Simulation summary

a-In–Ga–Zn–O with cation ratio In:Ga:Zn = 2:1:3, O atom (bonded to 3 In and 1 Zn; 3.72 Å from the defect) at interstitial H (charge -1; as a hydroxyl; nearest metals Zn at 2.3 Å, Zn at 2.4 Å, Zn at 2.5 Å, Zn at 2.6 Å and In at 2.8 Å) | LAK on r2SCAN geometries (remark: such values missed their lab check; a learned potential made the glass; metals trap two of the electrons, and in HSE06 such forms are almost never as stable as charge +1; includes a lasting rearrangement of the glass) | quadrupole coupling C_Q of ¹⁷O: -2.47 MHz
a-In–Ga–Zn–O with cation ratio In:Ga:Zn = 3:2:1, O atom (bonded to 1 In and 2 Ga at 1.89 to 2.08 Å), pristine structure from quench run 6 | r2SCAN with semicore states (remark: such values missed their lab check; a learned potential made the glass) | quadrupole coupling C_Q of ¹⁷O: 5.38 MHz
amorphous In-Ga-Zn oxide (In:Ga:Zn = 2:3:1), O atom (neighbours Ga at 1.85 Å (which has 4 O), In at 2.09 Å (5 O), In at 2.17 Å (5 O); 2.74 Å from the defect) at an O vacancy with one H 3.4 Å away (charge -1; as H on metal; the missing O was bonded to 2 In, 1 Ga and 1 Zn; the metals nearest to the vacant site are In at 1.5 Å, In at 1.8 Å, In at 2.6 Å, In at 2.8 Å and Ga at 3.4 Å) | LAK on r2SCAN geometries (remark: such values missed their lab check; a learned potential made the glass; metals trap two of the electrons, and in HSE06 such forms are almost never as stable as charge +1) | quadrupole coupling C_Q of ¹⁷O: 5.41 MHz | field-gradient asymmetry η: 0.28
amorphous In-Ga oxide (In:Ga = 1:2), O atom (bonded to 1 In and 2 Ga; 3.99 Å from the defect) at an O vacancy holding one H (charge +1; as H on metal; the missing O was bonded to 2 In and 2 Ga; nearest metals Ga at 1.9 Å, In at 2.1 Å, In at 2.3 Å, Ga at 2.5 Å and Ga at 3.7 Å) | r2SCAN (remark: such values missed their lab check; a learned potential made the glass; the structure isn't a minimum in HSE06) | quadrupole coupling C_Q of ¹⁷O: 6.11 MHz | field-gradient asymmetry η: 0.23
non-crystalline Ga-Zn oxide of metal composition Ga:Zn = 5:1, O atom (bonded to 3 Ga at 1.86 to 1.93 Å) (the higher in coupling of 2 such), pristine structure from quench run 7 | r2SCAN with semicore states (remark: such values missed their lab check; a learned potential made the glass) | quadrupole coupling C_Q of ¹⁷O: 4.88 MHz
a-In–Ga–Zn–O with cation ratio In:Ga:Zn = 4:1:1, O atom (neighbours Zn at 1.95 Å (which has 5 O), In at 2.17 Å (5 O), In at 2.20 Å (5 O), In at 2.29 Å (7 O); 2.58 Å from the defect) at interstitial H (charge -1; as H on metal; nearest metals Zn at 1.7 Å, In at 1.9 Å, In at 3.1 Å, Zn at 3.2 Å and In at 3.2 Å) | r2SCAN (remark: such values missed their lab check; a learned potential made the glass; usually not the lowest form at this charge) | quadrupole coupling C_Q of ¹⁷O: 1.69 MHz | field-gradient asymmetry η: 0.76
a-In–Ga–Zn–O with cation ratio In:Ga:Zn = 3:1:2, O atom (bonded to 2 In, 1 Ga and 1 Zn; 3.41 Å from the defect) at two interstitial H from a split H2 (charge 0; as one H on metal and a hydroxyl; the metals nearest to either H are Zn at 1.6 Å, Zn at 1.9 Å, Ga at 2.3 Å, Zn at 2.5 Å and In at 2.7 Å) | r2SCAN (remark: such values missed their lab check; a learned potential made the glass; includes a lasting rearrangement of the glass) | quadrupole coupling C_Q of ¹⁷O: 3.22 MHz | field-gradient asymmetry η: 0.84
non-crystalline In-Ga oxide of metal composition In:Ga = 1:5, O atom (bonded to 2 Ga; 4.00 Å from the defect) at an O vacancy (charge 0; the missing O was bonded to 4 Ga; nearest metals Ga at 1.9 Å, Ga at 1.9 Å, Ga at 2.4 Å, Ga at 2.8 Å and Ga at 3.1 Å) | HSE06 on r2SCAN geometries (remark: such values missed their lab check; a learned potential made the glass; includes a lasting rearrangement of the glass; the sign means little, as η is near 1) | quadrupole coupling C_Q of ¹⁷O: 3.86 MHz
a-InGaZnO$_4$ model prepared by cooling at 270 K/ps, O atom (bonded to 2 In, 1 Ga and 1 Zn; 3.92 Å from the defect) at an O vacancy with one H 4.0 Å away (charge +1; as H on metal; the missing O was bonded to 1 In and 2 Zn; the metals nearest to the vacant site are Zn at 1.8 Å, In at 2.2 Å, Zn at 2.3 Å, In at 2.8 Å and Ga at 3.1 Å) | LAK on r2SCAN geometries (remark: such values missed their lab check; a learned potential made the glass; includes a lasting rearrangement of the glass) | quadrupole coupling C_Q of ¹⁷O: 2.30 MHz
non-crystalline In-Ga oxide of metal composition In:Ga = 2:1, O atom (bonded to 4 In at 2.13 to 2.45 Å), pristine structure from quench run 7 | LAK on r2SCAN geometries (remark: such values missed their lab check; a learned potential made the glass) | quadrupole coupling C_Q of ¹⁷O: 1.44 MHz
non-crystalline In-Zn oxide of metal composition In:Zn = 1:1, O atom (bonded to 3 In at 2.10 to 2.16 Å), pristine structure from quench run 6 | LAK on r2SCAN geometries (remark: such values missed their lab check; a learned potential made the glass) | quadrupole coupling C_Q of ¹⁷O: 2.11 MHz
a-In–Ga–Zn–O with cation ratio In:Ga:Zn = 1:4:1, O atom (bonded to 3 Ga; 3.21 Å from the defect) at interstitial H (charge +1; as a hydroxyl; nearest metals Zn at 2.4 Å, Ga at 2.6 Å, In at 2.7 Å, Ga at 2.9 Å and Ga at 3.3 Å) | LAK on r2SCAN geometries (remark: such values missed their lab check; a learned potential made the glass) | quadrupole coupling C_Q of ¹⁷O: 5.28 MHz